Task: estimate the r²SCAN+rVV10 result for wurtzite-type AlN ((0001) film at +3% biaxial strain, uniform polarization reversal through the layered hexagonal structure) (remark: not checked against measurements).
Answer: ΔEsw (switching barrier) 212.6 meV per formula unit